Computed values

RPBE//r2SCAN+rVV10 predicts that the etch step (*Ge)(*GeH)(*Si)SiH + HF(g) → (*Ge)(*Si)SiHF + *GeH2 (HF breaking the Si-Ge dimer bond) on Si0.5Ge0.5(100)-(2×1), with one H on each dimer atom (at a site where one Si atom starts bonded to H at 1.49, Si at 2.36, Ge at 2.40, Ge at 2.45 Å, 1.22 nm² cell) (remark: not checked against measurements; one random arrangement of the alloy) has a reactant adsorption energy before reaction (negative means binding) of 0.04 eV and an energy of reaction, separated reactants to product of -0.71 eV.
r2SCAN+rVV10 gives the reaction Hf(NMe2)4 → Hf(NMe2)3* + NMe2* (dissociative adsorption) on clean GaN(101̄0) (0.99 nm² cell) (remark: not checked against measurements) a reactant adsorption energy (negative if bound) of -4.74 eV and a ΔE_rxn from the separated reactants to the product, at the most favourable site found of -4.87 eV.
r2SCAN+rVV10 predicts that the reaction O-H* + SiMe3(NMe2) → O-SiMe3* + HNMe2 (first ligand exchange) on hydroxylated ZrO₂ (monoclinic) (001), 7.5 bridging OH/nm^2 (1.07 nm² cell) (remark: not checked against measurements) has a reactant adsorption energy (negative if bound) of -0.95 eV, an E_rxn (separated products vs. separated reactants) of -1.06 eV, a reaction energy from separated reactants to adsorbed products, before desorption of -1.49 eV and a desorption energy E_des (gaseous product) of 0.43 eV.
r2SCAN+rVV10 predicts that the reaction SiH3(g) + H* → SiH4(g) (abstraction by a radical) at a surface Ge atom on H-covered Ge(111) (1.25 nm² cell) (remark: not checked against measurements; other bonds change too) has a reactant adsorption energy (negative if bound) of -0.32 eV.